Calculated properties

r2SCAN meta-GGA predicts that BaSrCa2In2 in P-3m1, No. 164 has a bulk modulus of 20 GPa.